At the DD-PBE0 on HSE06 geometries level, Ni on Si's site in diamond cubic Si [Fd-3m] (charge -2, spin 1, about C3v symmetry, nucleus: Si with 4 Si at 2.33 to 2.36 Å, 3.75 Å from the atom with the most spin, mean of 3 alike) (remark: the isotropic part lacks core polarization) shows a Si-29 contact hyperfine constant of -10.7 MHz and an A_dip(²⁹Si) (A∥ = A_iso + 2A_dip) of -1.50 MHz.
According to PBEsol on HSE06 geometries, the Si vacancy complexed with a H interstitial in 4H-carborundum (4H polytype, charge -2, spin 1/2, on the quasi-cubic site of Si, about C1 symmetry, nucleus: Si with 4 C at 1.83 to 1.90 Å, 1.83 Å from the atom with the most spin, the higher in isotropic coupling's size of 2 such) (remark: the isotropic part lacks core polarization) has a Si-29 contact hyperfine constant of 22.0 MHz and an A_dip(²⁹Si) (A∥ = A_iso + 2A_dip) of 0.23 MHz.